Simulation summary

RPBE//r2SCAN+rVV10 run on Cl-terminated Ge(001)-(2×1), reaction GeH4(g) + Cl* → GeH3* + HCl(g) (exchange with a surface group; the two bonds swap partners) at a surface Ge atom, slab model with a 2.56 nm² lateral cell (remark: not checked against measurements) finished: Ea from the adsorbed state = 1.86 eV, energy of the transition state above the separated reactants = 2.06 eV, activation energy of the reverse reaction starting from the adsorbed products = 1.27 eV, overall reaction barrier, maximum energy rise from any state to a subsequent state, including product desorption = 2.06 eV